Calculated properties

formula & symmetry & functional & bulk elastic modulus [GPa] & expt. \\
\hline
cubic perovskite lithium metatantalate & - & DFT (r2SCAN) & 214 & LiTaO3 (trigonal, R3c): bulk modulus = 126.36 GPa (298 K, Hill average of measured adiabatic single-crystal elastic constants) \\
Sc2GeO2 & I4/mmm & MACE-MPA-0 (machine-learned potential) & 58 & - \\
Ge$_6$SSe$_2$Te$_3$ & #12 & PET-OMat-S (machine-learned potential) & 51 & - \\
ZrNbMnFe & #216 & DFT (r2SCAN) & 196 & - \\